According to DFT (PBEsol), ordered Mg0.625Zn0.375O (space group Pm, No. 6) has a Zn–neighbour distance averaged over the 4 closest atoms of 1.982 Å and a Mg–neighbour distance averaged over the 4 closest atoms of 1.973 Å.
According to HSE06 hybrid DFT, CaSnZnCdO4 (space group Pm, No. 6) has a Zn–neighbour distance averaged over the 4 closest atoms of 1.993 Å and a Cd–neighbour distance averaged over the 4 closest atoms of 2.296 Å.
At the r2SCAN meta-GGA level, ZnCdHg8S4Se6 (space group C222, No. 21) shows a Zn–neighbour distance averaged over the 4 closest atoms of 2.365 Å.
According to DFT (PBEsol), Mg2ZnCdS3Se (space group Amm2, No. 38) has a Zn–neighbour distance averaged over the 4 closest atoms of 2.388 Å.
At the DFT (PBEsol) level, Zn3HgSSe3 (space group Pm, No. 6) shows a Zn–neighbour distance averaged over the 4 closest atoms of 2.430 Å.
According to HSE06 hybrid DFT, CuZnGaS3 (space group Cm, No. 8) has a Zn–neighbour distance averaged over the 4 closest atoms of 2.357 Å.
According to HSE06 hybrid DFT, ZnGa2Se3Te (space group C2, No. 5) has a Zn–neighbour distance averaged over the 4 closest atoms of 2.533 Å.
At the r2SCAN meta-GGA level, Hg2Zn3Cd5S4Se6 (space group Cm) shows a Zn–neighbour distance averaged over the 4 closest atoms of 2.439 Å and a Cd–neighbour distance averaged over the 4 closest atoms of 2.617 Å.
At the HSE06 hybrid DFT level, MgZn2Hg2S3Se2 (space group C2, No. 5) shows a Zn–neighbour distance averaged over the 4 closest atoms of 2.390 Å and a Hg–neighbour distance averaged over the 4 closest atoms of 2.596 Å.
According to DFT (PBEsol), ordered Mg0.375Zn0.625O (space group Pm, No. 6) has a Zn–neighbour distance averaged over the 4 closest atoms of 1.979 Å and a Mg–neighbour distance averaged over the 4 closest atoms of 1.969 Å.
At the HSE06 hybrid DFT level, MgZn2Cd3S2Se4 (space group Cm, No. 8) shows a Zn–neighbour distance averaged over the 4 closest atoms of 2.449 Å and a Cd–neighbour distance averaged over the 4 closest atoms of 2.623 Å.
According to r2SCAN meta-GGA, Cu4ZnCdGe2S4Te4 (space group P1, No. 1) has a Zn–neighbour distance averaged over the 4 closest atoms of 2.540 Å.
According to HSE06 hybrid DFT, Hg2Zn4SSe5 (space group Cm) has a Zn–neighbour distance averaged over the 4 closest atoms of 2.469 Å.
According to DFT (PBEsol), Ba3Zn2P4 (space group C2/m, No. 12) has a Zn–neighbour distance averaged over the 4 closest atoms of 2.497 Å.
According to HSE06 hybrid DFT, Mg3ZnGa2P2N8 (space group P1) has a Zn–neighbour distance averaged over the 4 closest atoms of 2.037 Å.
At the DFT (PBEsol) level, Mg4ZnCd5Se8Te2 (space group Cm) shows a Zn–neighbour distance averaged over the 4 closest atoms of 2.499 Å and a Cd–neighbour distance averaged over the 4 closest atoms of 2.642 Å.
At the HSE06 hybrid DFT level, Hg2MgZn3SSe5 (space group Cm) shows a Zn–neighbour distance averaged over the 4 closest atoms of 2.482 Å and a Mg–neighbour distance averaged over the 4 closest atoms of 2.532 Å.
According to DFT (PBEsol), Cd2Hg2MgZn5Se10 (space group Pm, No. 6) has a Zn–neighbour distance averaged over the 4 closest atoms of 2.479 Å and a Mg–neighbour distance averaged over the 4 closest atoms of 2.565 Å.
According to HSE06 hybrid DFT, Rb3Li3Zn2CdS6 (space group F222) has a Zn–neighbour distance averaged over the 4 closest atoms of 2.391 Å.
At the HSE06 hybrid DFT level, Be2Zn2CdSSe4 (space group Imm2, No. 44) shows a Zn–neighbour distance averaged over the 4 closest atoms of 2.425 Å.
According to DFT (PBEsol), MgZn2Al3Sb3Te3 (space group Cm, No. 8) has a Zn–neighbour distance averaged over the 4 closest atoms of 2.645 Å and a Mg–neighbour distance averaged over the 4 closest atoms of 2.782 Å.
At the HSE06 hybrid DFT level, Ba3Zn2NiO6 (space group C2) shows a Zn–neighbour distance averaged over the 4 closest atoms of 1.974 Å and a Ni–neighbour distance averaged over the 4 closest atoms of 1.968 Å.
According to r2SCAN meta-GGA, Sr2Sn2ZnCdSb4 (space group Cm, No. 8) has a Zn–neighbour distance averaged over the 4 closest atoms of 2.802 Å and a Cd–neighbour distance averaged over the 4 closest atoms of 2.912 Å.
According to HSE06 hybrid DFT, Ba4ZnHgO6 (space group Cc, No. 9) has a Zn–neighbour distance averaged over the 4 closest atoms of 2.010 Å and a Hg–neighbour distance averaged over the 4 closest atoms of 2.232 Å.
According to HSE06 hybrid DFT, ZnCd5S5Se (space group P2, No. 3) has a Zn–neighbour distance averaged over the 4 closest atoms of 2.376 Å and a Cd–neighbour distance averaged over the 4 closest atoms of 2.567 Å.
According to HSE06 hybrid DFT, Ba2ZnO3 (space group C2/c) has a Zn–neighbour distance averaged over the 4 closest atoms of 1.991 Å.
At the DFT (PBEsol) level, Sr4ZnCdO6 (space group C2/m) shows a Zn–neighbour distance averaged over the 4 closest atoms of 2.014 Å and a Cd–neighbour distance averaged over the 4 closest atoms of 2.164 Å.
At the DFT (PBEsol) level, Cd2Hg2Mg3Zn3Se10 (space group Pm, No. 6) shows a Zn–neighbour distance averaged over the 4 closest atoms of 2.478 Å and a Mg–neighbour distance averaged over the 4 closest atoms of 2.581 Å.
According to DFT (PBEsol), Cd4Zn3HgSe4Te4 (space group Cm, No. 8) has a Zn–neighbour distance averaged over the 4 closest atoms of 2.544 Å and a Hg–neighbour distance averaged over the 4 closest atoms of 2.726 Å.
At the HSE06 hybrid DFT level, Be2Mg5ZnS8 (space group C2) shows a Zn–neighbour distance averaged over the 4 closest atoms of 2.362 Å and a Mg–neighbour distance averaged over the 4 closest atoms of 2.440 Å.
At the DFT (PBEsol) level, K2PdZn2Cl8 (space group C2/m) shows a Zn–neighbour distance averaged over the 4 closest atoms of 2.298 Å.